polar orthorhombic (Pca21) Hf0.5Zr0.5O2 with Y on 12.5% of the cation sites and compensating vacancies on 3.12% of the O sites, (111) film at -2% biaxial strain, one quasi-random Hf14Zr14Y4O62 cell, single domain, axis 1 the long one and 3 along the polarization as counted from fluorite
functional: r²SCAN
remark: not checked against measurements
elastic tensor component C44: 76 GPa
elastic tensor component C55: 70 GPa
elastic tensor component C66: 101 GPa

polar orthorhombic (Pca21) HfO2 with Al on 6.25% of the cation sites and compensating vacancies on 1.56% of the O sites, (001) film at -1% biaxial strain, one quasi-random Hf30Al2O63 cell, single domain, axis 1 the long one and 3 along the polarization as counted from fluorite
functional: LDA
remark: not checked against measurements
elastic tensor component C44: 76 GPa
elastic tensor component C55: 80 GPa
elastic tensor component C66: 122 GPa

polar Pca2₁ phase of Hf₀.₅Zr₀.₅O₂ with 6.25 cat.% Ti, (001) thin film under -1% epitaxial strain, equal biaxial, one Hf₁₅Zr₁₅Ti₂O₆₄ SQS supercell, single-domain, Cartesian 1 along the longest lattice vector of the polar cell, 3 along +P with fluorite as the zero of polarization
functional: r²SCAN
remark: not checked against measurements
elastic tensor component C44: 91 GPa
elastic tensor component C55: 88 GPa
elastic tensor component C66: 135 GPa

Sc,Ta-codoped polar orthorhombic ZrO₂ (Pca2₁) with 12.5% Sc and 12.5% Ta on the cation sites, cell and ions relaxed to zero stress, single Zr₂₄Sc₄Ta₄O₆₄ SQS cell, single-domain state, 1 along the long axis, 3 along P measured from the fluorite phase
functional: HSE06
remark: not checked against measurements
elastic tensor component C44: 88 GPa
elastic tensor component C55: 77 GPa
elastic tensor component C66: 119 GPa

polar orthorhombic Hf₀.₅Zr₀.₅O₂ (space group 29) with cation-site Sr at 3.12% and compensating O vacancies on 1.56% of the O sublattice, (111) thin film under -1% epitaxial strain, equal biaxial, one Zr₁₆Hf₁₅SrO₆₃ SQS supercell, single-domain, Cartesian 1 along the longest lattice vector of the polar cell, 3 along +P with fluorite as the zero of polarization
functional: LDA
remark: not checked against measurements
elastic tensor component C44: 89 GPa
elastic tensor component C55: 93 GPa
elastic tensor component C66: 126 GPa

polar Pca2₁ phase of Hf₀.₅Zr₀.₅O₂ with 6.25 cat.% Ce, (111) thin film under +3% epitaxial strain, equal biaxial, one Hf₁₅Zr₁₅Ce₂O₆₄ SQS supercell, single-domain, Cartesian 1 along the longest lattice vector of the polar cell, 3 along +P with fluorite as the zero of polarization
functional: r²SCAN+rVV10
remark: not checked against measurements
elastic tensor component C44: 76 GPa
elastic tensor component C55: 44 GPa
elastic tensor component C66: 90 GPa

Pca2₁ HfO₂, ε_biax = +3%, (001) film, monodomain, axes: 1 long, 3 along P (P = 0 in fluorite)
functional: r²SCAN
remark: not checked against measurements
elastic tensor component C44: 87 GPa
elastic tensor component C55: 39 GPa
elastic tensor component C66: 89 GPa

La,Si-codoped polar orthorhombic (Pca2_1) ZrO₂ with La on 12.5% and Si on 6.25% of the cation sites and compensating vacancies on 3.12% of the O sites, cell and ions relaxed to zero stress, single Zr₂₆La₄Si₂O₆₂ SQS cell, single-domain state, 1 along the long axis, 3 along P measured from the fluorite phase
functional: GGA-PBEsol
remark: not checked against measurements; the polar phase is strongly distorted
elastic tensor component C44: 54 GPa
elastic tensor component C55: 45 GPa
elastic tensor component C66: 67 GPa

polar Pca2₁ phase of Hf₀.₅Zr₀.₅O₂ with 6.25 cat.% Ge, (001) thin film under -3% epitaxial strain, equal biaxial, one Hf₁₅Zr₁₅Ge₂O₆₄ SQS supercell, single-domain, Cartesian 1 along the longest lattice vector of the polar cell, 3 along +P with fluorite as the zero of polarization
functional: GGA-PBEsol
remark: not checked against measurements
elastic tensor component C44: 90 GPa
elastic tensor component C55: 95 GPa
elastic tensor component C66: 137 GPa

Lu,Ta-codoped polar orthorhombic ZrO₂ (Pca2₁) with 12.5% Lu and 12.5% Ta on the cation sites, cell and ions relaxed to zero stress, single Zr₂₄Lu₄Ta₄O₆₄ SQS cell, single-domain state, 1 along the long axis, 3 along P measured from the fluorite phase
functional: GGA-PBEsol
remark: not checked against measurements
elastic tensor component C44: 80 GPa
elastic tensor component C55: 81 GPa
elastic tensor component C66: 118 GPa

polar orthorhombic HfO₂ (space group 29) with cation-site In at 6.25% and compensating O vacancies on 1.56% of the O sublattice, (111) thin film under +2% epitaxial strain, equal biaxial, one Hf₃₀In₂O₆₃ SQS supercell, single-domain, Cartesian 1 along the longest lattice vector of the polar cell, 3 along +P with fluorite as the zero of polarization
functional: LDA
remark: not checked against measurements
elastic tensor component C44: 84 GPa
elastic tensor component C55: 74 GPa
elastic tensor component C66: 111 GPa

polar orthorhombic HfO₂ (space group 29) with cation-site Sc at 6.25% and compensating O vacancies on 1.56% of the O sublattice, (111) thin film under +1% epitaxial strain, equal biaxial, one Hf₃₀Sc₂O₆₃ SQS supercell, single-domain, Cartesian 1 along the longest lattice vector of the polar cell, 3 along +P with fluorite as the zero of polarization
functional: GGA-PBEsol
remark: not checked against measurements
elastic tensor component C44: 82 GPa
elastic tensor component C55: 77 GPa
elastic tensor component C66: 114 GPa

polar orthorhombic HfO₂ (S.G. 29, Pca21), 3.12% O site vacancies, uncompensated, stress-free Hf₃₂O₆₂ cell, monodomain, 1 = long axis, 3 = polarization direction with fluorite as the nonpolar reference
functional: r²SCAN
remark: not checked against measurements
elastic tensor component C44: 96 GPa
elastic tensor component C55: 93 GPa
elastic tensor component C66: 136 GPa

polar orthorhombic Hf₀.₅Zr₀.₅O₂ (space group 29) with cation-site Mg at 3.12% and compensating O vacancies on 1.56% of the O sublattice, (111) thin film under +3% epitaxial strain, equal biaxial, one Zr₁₆Hf₁₅MgO₆₃ SQS supercell, single-domain, Cartesian 1 along the longest lattice vector of the polar cell, 3 along +P with fluorite as the zero of polarization
functional: GGA-PBEsol
remark: not checked against measurements
elastic tensor component C44: 64 GPa
elastic tensor component C55: 36 GPa
elastic tensor component C66: 78 GPa

polar orthorhombic (Pca21) ZrO2 with In on 6.25% of the cation sites and Nb on 6.25% of the cation sites, stress-free, one quasi-random Zr28In2Nb2O64 cell, single domain, axis 1 the long one and 3 along the polarization as counted from fluorite
functional: HSE06
remark: not checked against measurements
elastic tensor component C44: 86 GPa
elastic tensor component C55: 75 GPa
elastic tensor component C66: 114 GPa

polar orthorhombic HfO₂ (space group 29) with cation-site Be at 9.38% and compensating O vacancies on 4.69% of the O sublattice, cell and ions relaxed to zero stress, single Hf₂₉Be₃O₆₁ SQS cell, single-domain state, 1 along the long axis, 3 along P measured from the fluorite phase
functional: GGA-PBEsol
remark: not checked against measurements; the polar phase is strongly distorted; a more distorted form of the stress-free polar phase is lower
elastic tensor component C44: 64 GPa
elastic tensor component C55: 60 GPa
elastic tensor component C66: 82 GPa

polar orthorhombic ZrO₂ (space group 29) with cation-site Al at 6.25% and compensating O vacancies on 1.56% of the O sublattice, (111) thin film under 0% epitaxial strain, equal biaxial, one Zr₃₀Al₂O₆₃ SQS supercell, single-domain, Cartesian 1 along the longest lattice vector of the polar cell, 3 along +P with fluorite as the zero of polarization
functional: GGA-PBEsol
remark: not checked against measurements
elastic tensor component C44: 62 GPa
elastic tensor component C55: 45 GPa
elastic tensor component C66: 88 GPa

Y,Ge-codoped polar orthorhombic (Pca2_1) Hf₀.₅Zr₀.₅O₂ with Y on 12.5% and Ge on 6.25% of the cation sites and compensating vacancies on 3.12% of the O sites, cell and ions relaxed to zero stress, single Hf₁₃Zr₁₃Y₄Ge₂O₆₂ SQS cell, single-domain state, 1 along the long axis, 3 along P measured from the fluorite phase
functional: HSE06
remark: not checked against measurements
elastic tensor component C44: 62 GPa
elastic tensor component C55: 60 GPa
elastic tensor component C66: 91 GPa

Y,Nb-codoped polar orthorhombic HfO₂ (Pca2₁) with 6.25% Y and 6.25% Nb on the cation sites, (001) thin film under +2% epitaxial strain, equal biaxial, one Hf₂₈Y₂Nb₂O₆₄ SQS supercell, single-domain, Cartesian 1 along the longest lattice vector of the polar cell, 3 along +P with fluorite as the zero of polarization
functional: r²SCAN+rVV10
remark: not checked against measurements
elastic tensor component C44: 88 GPa
elastic tensor component C55: 72 GPa
elastic tensor component C66: 109 GPa

Y-doped polar orthorhombic (Pca2_1) HfO₂ with Y on 6.25% of cation sites, compensating vacancies on 1.56% and uncompensated vacancies on 1.56% of the O sites, cell and ions relaxed to zero stress, single Hf₃₀Y₂O₆₂ SQS cell, single-domain state, 1 along the long axis, 3 along P measured from the fluorite phase
functional: HSE06
remark: not checked against measurements
elastic tensor component C44: 91 GPa
elastic tensor component C55: 79 GPa
elastic tensor component C66: 117 GPa

polar Pca2₁ phase of HfO₂ with 18.8 cat.% Sn, cell and ions relaxed to zero stress, single Hf₂₆Sn₆O₆₄ SQS cell, single-domain state, 1 along the long axis, 3 along P measured from the fluorite phase
functional: GGA-PBEsol
remark: not checked against measurements
elastic tensor component C44: 86 GPa
elastic tensor component C55: 71 GPa
elastic tensor component C66: 120 GPa

polar orthorhombic (Pca21) ZrO2, (001) film at +2% biaxial strain, single domain, axis 1 the long one and 3 along the polarization as counted from fluorite
functional: LDA
remark: not checked against measurements
elastic tensor component C44: 84 GPa
elastic tensor component C55: 81 GPa
elastic tensor component C66: 111 GPa

polar orthorhombic Hf₀.₅Zr₀.₅O₂ (space group 29) with cation-site La at 6.25% and compensating O vacancies on 1.56% of the O sublattice, (001) thin film under 0% epitaxial strain, equal biaxial, one Hf₁₅Zr₁₅La₂O₆₃ SQS supercell, single-domain, Cartesian 1 along the longest lattice vector of the polar cell, 3 along +P with fluorite as the zero of polarization
functional: r²SCAN
remark: not checked against measurements
elastic tensor component C44: 85 GPa
elastic tensor component C55: 75 GPa
elastic tensor component C66: 109 GPa

Y,Sc-codoped polar orthorhombic (Pca2_1) HfO₂ with Y on 3.12% and Sc on 3.12% of the cation sites and compensating vacancies on 1.56% of the O sites, cell and ions relaxed to zero stress, single Hf₃₀YScO₆₃ SQS cell, single-domain state, 1 along the long axis, 3 along P measured from the fluorite phase
functional: r²SCAN
remark: not checked against measurements
elastic tensor component C44: 90 GPa
elastic tensor component C55: 84 GPa
elastic tensor component C66: 123 GPa